First-principles data

At the r²SCAN level, PrCo₂P₂ (I4/mmm) shows a Pr 5d projected DOS at the Fermi level (states/eV per Pr atom) of 0.49, a Co 3d projected DOS at the Fermi level (states/eV per Co atom) of 0.55 and a P 3p projected DOS at the Fermi level (states/eV per P atom) of 0.26.

At the r²SCAN level, Zr₅CuIn₄ (P4/mmm) shows a Zr 4d projected DOS at the Fermi level (states/eV per Zr atom) of 0.90, a Cu 3d projected DOS at the Fermi level (states/eV per Cu atom) of 0.13, an In 5s projected DOS at the Fermi level (states/eV per In atom) of 0.022 and an In 5p projected DOS at the Fermi level (states/eV per In atom) of 0.14.

According to r²SCAN, SrLa₄Pd₄ (I4/m) has a Sr 4d projected DOS at the Fermi level (states/eV per Sr atom) of 0.43, a La 5d projected DOS at the Fermi level (states/eV per La atom) of 0.79, a La 4f projected DOS at the Fermi level (states/eV per La atom) of 0.093 and a Pd 4d projected DOS at the Fermi level (states/eV per Pd atom) of 0.053.

At the r²SCAN level, BaMg₁₁Ag (C2/m) shows a Ba 5d projected DOS at the Fermi level (states/eV per Ba atom) of 1.39 and an Ag 4d projected DOS at the Fermi level (states/eV per Ag atom) of 0.028.

At the r²SCAN level, Y2AuAl2 (P4/mbm) shows an Y 4d projected DOS at the Fermi level (states/eV per Y atom) of 1.08, an Au 5d projected DOS at the Fermi level (states/eV per Au atom) of 0.076 and an Al 3p projected DOS at the Fermi level (states/eV per Al atom) of 0.32.

At the r2SCAN+rVV10 level, MgIn5Se8 (F-43m) shows an In 5s projected DOS at the Fermi level (states/eV per In atom) of 0.22, an In 5p projected DOS at the Fermi level (states/eV per In atom) of 0.076 and a Se 4p projected DOS at the Fermi level (states/eV per Se atom) of 0.12.

According to r²SCAN, IrCu₅Ga₂ (Pbam) has an Ir 5d projected DOS at the Fermi level (states/eV per Ir atom) of 0.57, a Cu 3d projected DOS at the Fermi level (states/eV per Cu atom) of 0.12, a Ga 4s projected DOS at the Fermi level (states/eV per Ga atom) of 0.043 and a Ga 4p projected DOS at the Fermi level (states/eV per Ga atom) of 0.42.

At the r2SCAN+rVV10 level, La₆SbAs₃Se₂ (C2/m) shows a Se 4p projected DOS at the Fermi level (states/eV per Se atom) of 0.045.